We ran r²SCAN on Ti-substituted ZnO (P63mc, Zn-site dopant fraction 2.08%, dopant density 8.8×10²⁰ cm⁻³) (neutral dopants in a periodic supercell, undoped r2SCAN lattice parameters, without SOC) (remark: not checked against measurements) and found that its mean energy of the third-lowest Ti d level in the conduction band (above the valence band edge) is 3.96 eV, its bottom of the third-lowest Ti d level in the conduction band (above the valence band edge) is 3.61 eV, its top of the third-lowest Ti d level in the conduction band (above the valence band edge) is 4.46 eV, its filling of the third-lowest Ti d level in the conduction band is 0.0 % and its share on Ti of the third-lowest Ti d level in the conduction band is 52 %.
We ran TASK on r2SCAN geometries on SnO$_2$ (P42/mnm) heavily doped with Ti to 1.1×10²¹ cm⁻³ (4.17% substitution of Sn) (neutral dopants in a periodic supercell, undoped r2SCAN lattice parameters, without SOC) (remark: not checked against measurements) and found that its mean energy of the third-lowest Ti d level in the conduction band (above the valence band edge) is 5.61 eV, its bottom of the third-lowest Ti d level in the conduction band (above the valence band edge) is 5.13 eV, its top of the third-lowest Ti d level in the conduction band (above the valence band edge) is 6.12 eV, its filling of the third-lowest Ti d level in the conduction band is 0.0 % and its share on Ti of the third-lowest Ti d level in the conduction band is 44 %.